PtAl (#198), Pt randomly substituted for Al, defect-to-lattice-site ratio 6.2:100, corresponding to 12% of the aluminum positions | DFT (PBEsol) | theoretical density 13.8 g/cc | volume change relative to the perfect crystal with the same number of lattice sites (uncertainty at least 0.5 percentage points) 1.4 %
Y-substituted m-phase ZrO$_2$ (P21/c) with an Y cation fraction of 6.25% and a compensating O-vacancy fraction of 1.56%, Zr$_{30}$Y$_2$O$_{63}$ SQS supercell, one configuration, matched to the polar phase's (001) plane at -2% biaxial strain, own lowest-energy orientation | r2SCAN+rVV10 | calculated density 5.914 g/cc | effective polar optical phonon frequency 365 cm^-1